First-principles data

Within r2SCAN+rVV10, B2 PrCd(111) on hexagonal MoS2(0001) is found to have a minimum interfacial distance of 2.91 Å and an interfacial dipole shift of -2.16 eV.

trigonal Ta2C(0001) on orthorhombic KCuO2(110) was studied in r2SCAN+rVV10, where its minimum interfacial distance equals 2.09 Å and its interfacial dipole shift equals 2.37 eV.

Within r2SCAN+rVV10, fcc Co(110) on cubic ZnTe(110) is found to have a minimum interfacial distance of 2.48 Å and an interfacial dipole shift of 0.256 eV.

hcp Er(10-10) on monoclinic SrGa4O7(100) was studied in r2SCAN+rVV10, where its minimum interfacial distance equals 2.06 Å and its interfacial dipole shift equals -2.06 eV.

CsCl-type TiRe(110) on monoclinic Al2O3(100) was studied in r2SCAN+rVV10, where its minimum interfacial distance equals 2.26 Å and its interfacial dipole shift equals 1.43 eV.

Within r2SCAN+rVV10, P42/mnm RuO2(100) on Pbcn AlTaO4(010) is found to have a minimum interfacial distance of 1.81 Å and an interfacial dipole shift of -0.0585 eV.

body-centered cubic K(100) on orthorhombic Y3TaO7(010), lattice match 2 was studied in r2SCAN+rVV10, where its minimum interfacial distance equals 2.59 Å and its interfacial dipole shift equals 0.0171 eV.

rhombohedral PtTe(0001) on cubic SiC2N4(100) was studied in r2SCAN+rVV10, where its minimum interfacial distance equals 2.13 Å and its interfacial dipole shift equals -1.96 eV.